First-principles data

rutile GeO2 (P42/mnm), C on Ge's site, with the pure elements as reservoirs / HSE06 (remark: not checked against measurements) / formation energy with the Fermi level at midgap 5.31 eV / energetically most favorable charge state, Fermi level halfway between VBM and CBM 0.00 e / defect formation energy of the +1 charge state for EF at the valence band edge 4.59 eV / defect formation energy of the 0 charge state for EF at the valence band edge 5.31 eV
rhombohedral antimony telluride (R3̄m), interstitial P atom, Δμi = 0 for all elements, relative to the elemental phases / HSE06 (remark: an unsure finite-size correction; a lower state may be missing; not checked against measurements) / formation energy with the Fermi level at midgap 1.67 eV / energetically most favorable charge state, Fermi level halfway between VBM and CBM -1 e / defect formation energy of the -1 charge state for EF at the valence band edge 1.89 eV
beta-silicon nitride (P6₃/m), interstitial Ta atom, Δμi = 0 for all elements, relative to the elemental phases / r2SCAN with HSE06 band edges (remark: a lower state may be missing; not checked against measurements) / formation energy with the Fermi level at midgap 5.86 eV / energetically most favorable charge state, Fermi level halfway between VBM and CBM 2 e
InP (indium phosphide), interstitial K atom, Δμi = 0 for all elements, relative to the elemental phases / HSE06 (remark: a lower state may be missing; not checked against measurements) / formation energy with the Fermi level at midgap 1.79 eV / energetically most favorable charge state, Fermi level halfway between VBM and CBM 1 e / defect formation energy of the +1 charge state for EF at the valence band edge 1.08 eV
GaN (gallium nitride), Ce on the Ga site, Δμi = 0 for all elements, relative to the elemental phases / r2SCAN with HSE06 band edges (remark: not checked against measurements) / formation energy with the Fermi level at midgap -0.37 eV / energetically most favorable charge state, Fermi level halfway between VBM and CBM 1 e
ZrSiO₄ (zirconium silicate) (I4₁/amd), interstitial K atom, Δμi = 0 for all elements, relative to the elemental phases / r2SCAN with HSE06 band edges (remark: a lower state may be missing; not checked against measurements) / formation energy with the Fermi level at midgap 4.45 eV / energetically most favorable charge state, Fermi level halfway between VBM and CBM 1 e
beta-MoSi2 (P6222), interstitial F, with the pure elements as reservoirs / HSE06 (remark: an unsure finite-size correction; a lower state may be missing; not checked against measurements) / formation energy with the Fermi level at midgap 2.41 eV / energetically most favorable charge state, Fermi level halfway between VBM and CBM -1 e / defect formation energy of the +1 charge state for EF at the valence band edge 2.34 eV / defect formation energy of the -1 charge state for EF at the valence band edge 2.68 eV
zincblende aluminum phosphide (F4̄3m), interstitial W atom, Δμi = 0 for all elements, relative to the elemental phases / HSE06 (remark: a lower state may be missing; a hybrid suits this metal reservoir poorly; not checked against measurements) / formation energy with the Fermi level at midgap 3.85 eV / energetically most favorable charge state, Fermi level halfway between VBM and CBM 1 e / defect formation energy of the +3 charge state for EF at the valence band edge 1.85 eV / defect formation energy of the +2 charge state for EF at the valence band edge 1.99 eV / defect formation energy of the +1 charge state for EF at the valence band edge 2.71 eV / defect formation energy of the 0 charge state for EF at the valence band edge 4.05 eV
orthorhombic germanium selenide, Hf on the Ge site, Δμi = 0 for all elements, relative to the elemental phases / r2SCAN+rVV10 with HSE06 band edges (remark: not checked against measurements) / formation energy with the Fermi level at midgap -1.02 eV / energetically most favorable charge state, Fermi level halfway between VBM and CBM 2 e
HfO₂ (hafnium oxide) (Pca2₁), Si on the Hf site, Δμi = 0 for all elements, relative to the elemental phases / r2SCAN with HSE06 band edges (remark: not checked against measurements) / formation energy with the Fermi level at midgap 4.85 eV / energetically most favorable charge state, Fermi level halfway between VBM and CBM 0.00 e
zinc-blende AlAs (F-43m), Bi on Al's site, with the pure elements as reservoirs / rev-vdW-DF2 with HSE06 band edges (remark: not checked against measurements) / formation energy with the Fermi level at midgap 2.59 eV / energetically most favorable charge state, Fermi level halfway between VBM and CBM 0.00 e
MgO (magnesium oxide), B on the O site, Δμi = 0 for all elements, relative to the elemental phases / rev-vdW-DF2 with HSE06 band edges (remark: an unsure finite-size correction; not checked against measurements) / formation energy with the Fermi level at midgap 10.73 eV / energetically most favorable charge state, Fermi level halfway between VBM and CBM 3 e
GaSb (gallium antimonide), interstitial Si atom, Δμi = 0 for all elements, relative to the elemental phases / HSE06 (remark: an unsure finite-size correction; a lower state may be missing; not checked against measurements) / formation energy with the Fermi level at midgap 3.52 eV / energetically most favorable charge state, Fermi level halfway between VBM and CBM 2 e / defect formation energy of the +2 charge state for EF at the valence band edge 2.64 eV / defect formation energy of the +1 charge state for EF at the valence band edge 3.23 eV / defect formation energy of the 0 charge state for EF at the valence band edge 3.87 eV
orthorhombic tantalum(V) nitride, interstitial C atom, Δμi = 0 for all elements, relative to the elemental phases / HSE06 (remark: a lower state may be missing; not checked against measurements) / formation energy with the Fermi level at midgap 0.47 eV / energetically most favorable charge state, Fermi level halfway between VBM and CBM 4 e / defect formation energy of the +4 charge state for EF at the valence band edge -4.07 eV / defect formation energy of the +2 charge state for EF at the valence band edge -0.39 eV / defect formation energy of the -2 charge state for EF at the valence band edge 7.18 eV
tetragonal lead titanate, Co on the Pb site, Δμi = 0 for all elements, relative to the elemental phases / r2SCAN with HSE06 band edges (remark: not checked against measurements) / formation energy with the Fermi level at midgap 1.28 eV / energetically most favorable charge state, Fermi level halfway between VBM and CBM 0.00 e
alpha-Al2O3 (R-3c), interstitial Mn, with the pure elements as reservoirs / HSE06 (remark: a lower state may be missing; a hybrid suits this metal reservoir poorly; not checked against measurements) / formation energy with the Fermi level at midgap 5.08 eV / energetically most favorable charge state, Fermi level halfway between VBM and CBM 2 e / defect formation energy of the +4 charge state for EF at the valence band edge -6.78 eV / defect formation energy of the +3 charge state for EF at the valence band edge -5.89 eV / defect formation energy of the +2 charge state for EF at the valence band edge -3.02 eV / defect formation energy of the +1 charge state for EF at the valence band edge 1.80 eV
monoclinic zirconia, Pd on the Zr site, Δμi = 0 for all elements, relative to the elemental phases / rev-vdW-DF2 with HSE06 band edges (remark: not checked against measurements) / formation energy with the Fermi level at midgap 10.19 eV / energetically most favorable charge state, Fermi level halfway between VBM and CBM -2 e
GaP (gallium phosphide), interstitial O atom, Δμi = 0 for all elements, relative to the elemental phases / HSE06 (remark: a lower state may be missing; not checked against measurements) / formation energy with the Fermi level at midgap -1.12 eV / energetically most favorable charge state, Fermi level halfway between VBM and CBM 0.00 e / defect formation energy of the 0 charge state for EF at the valence band edge -1.12 eV / defect formation energy of the -2 charge state for EF at the valence band edge 3.01 eV
HfZrO₄ (HZO) (P1̄), Pb on the Hf site, ordered alloy, chemical potentials referenced to the elemental phases / r2SCAN with HSE06 band edges (remark: not checked against measurements) / formation energy with the Fermi level at midgap 8.96 eV / energetically most favorable charge state, Fermi level halfway between VBM and CBM 0.00 e
4H-SiC (P63mc), Mo on C's site, on the 2b site with 4 Si neighbours at a mean 1.88 Å, with the pure elements as reservoirs / rev-vdW-DF2 with HSE06 band edges (remark: not converged with the cell's size; not checked against measurements) / formation energy with the Fermi level at midgap 7.87 eV / energetically most favorable charge state, Fermi level halfway between VBM and CBM 1 e
B-tantalum pentoxide, Br on the O site, 4e site, 2 × Ta at avg. 1.91 Å, all Δμ = 0 vs. the pure elements / HSE06 (remark: not checked against measurements) / formation energy with the Fermi level at midgap 3.19 eV / energetically most favorable charge state, Fermi level halfway between VBM and CBM 1 e / defect formation energy of the +3 charge state for EF at the valence band edge -1.28 eV / defect formation energy of the +1 charge state for EF at the valence band edge 0.81 eV / defect formation energy of the 0 charge state for EF at the valence band edge 5.37 eV
ZnInGaO₄ (indium gallium zinc oxide) (R3m), interstitial Ti atom, best-case growth conditions for incorporation, μ_Ti = -3.92 eV with the elemental standard state as zero / r2SCAN with HSE06 band edges (remark: a lower state may be missing; an unsure finite-size correction; the guest may have taken a host atom's site; not checked against measurements) / formation energy with the Fermi level at midgap -1.03 eV
cubic SrTiO3 (Pm-3m), P on Ti's site, with the pure elements as reservoirs / HSE06 (remark: a hybrid suits this metal reservoir poorly; not checked against measurements) / formation energy with the Fermi level at midgap 3.60 eV / energetically most favorable charge state, Fermi level halfway between VBM and CBM 1 e / defect formation energy of the +1 charge state for EF at the valence band edge 1.93 eV
CuAu-I GaAlAs₂, In on the Al site, ordered alloy, chemical potentials referenced to the elemental phases / rev-vdW-DF2 with HSE06 band edges (remark: not checked against measurements) / formation energy with the Fermi level at midgap 0.84 eV / energetically most favorable charge state, Fermi level halfway between VBM and CBM 0.00 e
2H-tungsten diselenide, Bi on the W site, Δμi = 0 for all elements, relative to the elemental phases / r2SCAN+rVV10 with HSE06 band edges (remark: a lower state may be missing; not checked against measurements) / formation energy with the Fermi level at midgap 4.78 eV / energetically most favorable charge state, Fermi level halfway between VBM and CBM -1 e
2H-molybdenum diselenide, Nb on the Mo site, Δμi = 0 for all elements, relative to the elemental phases / r2SCAN+rVV10 with HSE06 band edges (remark: not checked against measurements) / formation energy with the Fermi level at midgap -1.09 eV / energetically most favorable charge state, Fermi level halfway between VBM and CBM -1 e
GaAl₇N₈ (Cm), P on the Ga site, ordered alloy, chemical potentials referenced to the elemental phases / r2SCAN with HSE06 band edges (remark: not checked against measurements) / formation energy with the Fermi level at midgap 1.27 eV / energetically most favorable charge state, Fermi level halfway between VBM and CBM 2 e
fluorite calcium fluoride, Li on the Ca site, Δμi = 0 for all elements, relative to the elemental phases / r2SCAN with HSE06 band edges (remark: not checked against measurements) / formation energy with the Fermi level at midgap 4.52 eV / energetically most favorable charge state, Fermi level halfway between VBM and CBM -1 e
diamond cubic Si (Fd-3m), vanadium (V, which isn't a vacancy) on Si's site, with the pure elements as reservoirs / HSE06 (remark: a hybrid suits this metal reservoir poorly; not checked against measurements) / formation energy with the Fermi level at midgap 2.09 eV / energetically most favorable charge state, Fermi level halfway between VBM and CBM -1 e / defect formation energy of the -1 charge state for EF at the valence band edge 2.66 eV
h-boron nitride (P6₃/mmc), interstitial K atom, Δμi = 0 for all elements, relative to the elemental phases / rev-vdW-DF2 with HSE06 band edges (remark: a lower state may be missing; not converged with the cell's size; not checked against measurements) / formation energy with the Fermi level at midgap 1.78 eV / energetically most favorable charge state, Fermi level halfway between VBM and CBM 1 e
c-boron phosphide, Sn on the B site, Δμi = 0 for all elements, relative to the elemental phases / HSE06 (remark: not checked against measurements) / formation energy with the Fermi level at midgap 4.84 eV / energetically most favorable charge state, Fermi level halfway between VBM and CBM 1 e / defect formation energy of the +1 charge state for EF at the valence band edge 3.86 eV
YAl3N4 (Cm), C on Y's site, an ordered alloy, with the pure elements as reservoirs / rev-vdW-DF2 with HSE06 band edges (remark: not checked against measurements) / formation energy with the Fermi level at midgap 3.46 eV / energetically most favorable charge state, Fermi level halfway between VBM and CBM 1 e